DFT results

ScZnIn2 (Cmcm), (001) surface, film thickness 12.4 Å
functional: LDA
near-Fermi-level density of states (DOS, window half-width ≈ 0.2 eV): 0.759 states/eV per atom

Ti2C (dititanium carbide) (Pnma), (100) surface, film thickness 9.9 Å
functional: LDA
near-Fermi-level density of states (DOS, window half-width ≈ 0.2 eV): 0.871 states/eV per atom

CrIr3 (Pmmn), (001) surface, film thickness 9.3 Å
functional: TM
near-Fermi-level density of states (DOS, window half-width ≈ 0.2 eV): 1.363 states/eV per atom

Au3Cu2 (I4/mmm)
functional: r²SCAN
near-Fermi-level density of states (DOS, window half-width ≈ 0.2 eV): 0.287 states/eV per atom

Fe3Si (triiron silicide) (P6_3/mmc), (0001) surface, film thickness 6.1 Å
functional: PBEsol
near-Fermi-level density of states (DOS, window half-width ≈ 0.2 eV): 1.008 states/eV per atom
spin polarization near the Fermi level: -5.97 %
largest single-site spin moment (m_max): 1.931 Bohr magnetons
magnetocrystalline anisotropy energy (positive for an easy axis): 0.138 meV per atom
magnetocrystalline anisotropy energy per unit film area (positive for an easy axis): 1.274 mJ/m²
orbital moment m_orb of the most strongly magnetic element: 0.050 Bohr magnetons

CaAu3Sn3 (P21/m), (010) surface, 7.0 Å film
functional: vdW-DF2
near-Fermi-level density of states (DOS, window half-width ≈ 0.2 eV): 0.324 states/eV per atom

Ba2YS3, thin (010)-oriented layer, thickness: approx. 13 Å, indexing: ordered cell
functional: r²SCAN
near-Fermi-level density of states (DOS, window half-width ≈ 0.2 eV): 0.388 states/eV per atom

Ni3AgAl4 (P4/mmm), (110) surface, film thickness 6.1 Å
functional: PBEsol
remark: doubtful
near-Fermi-level density of states (DOS, window half-width ≈ 0.2 eV): 0.440 states/eV per atom